DFT results

Within r²SCAN+SOC, monoclinic PbRbH2 (C2, monoclinic) is found to have a volume of 30.0 Å³/atom.
trigonal Ti2HfC3 (P3m1, trigonal) was studied in PBEsol, where its volume equals 13.8 Å³/atom.